Calculated properties

formula	symmetry	case	method	remark	result	experimental value
NbMoHfTiO8	P2	-	r²SCAN	-	maximum spin magnetic moment on a single atom 2.318 Bohr magnetons; excess enthalpy over a mechanical mixture of C222 NbMoTi2O8 and C222 NbMoHf2O8 1.282 meV atom⁻¹	-
delafossite copper aluminum dioxide	R-3m	Bi_Cu defect, 1 of 13 replaced	HSE	doubtful: two programs disagree under PBEsol	maximum spin magnetic moment on a single atom 0.204 Bohr magnetons	-
MgMnIn4Se8	R3m	-	HSE	not the ground state	maximum spin magnetic moment on a single atom 4.585 Bohr magnetons	-
Ca2RhF8(100)	C2/m	slab thickness = 9.0 Å	HSE	-	maximum spin magnetic moment on a single atom 0.631 Bohr magnetons	-
CrHfCN	P3m1	-	HSE	-	maximum spin magnetic moment on a single atom 2.698 Bohr magnetons	-
RbMnVBr6(11-20)	P312	slab thickness = 13.3 Å	r²SCAN	-	maximum spin magnetic moment on a single atom 4.602 Bohr magnetons	-
MnTe2 (manganese ditelluride)	Cmcm	-	HSE	-	maximum spin magnetic moment on a single atom 4.078 Bohr magnetons	MnTe2 (cubic, Pa-3): ordered moment 5 μB (for Mn, 4.2 K)
CsK2Br3	P-3m1	Se_Br defect (next to 6 K), 1 of 12 replaced	HSE	doubtful	maximum spin magnetic moment on a single atom 0.834 Bohr magnetons	-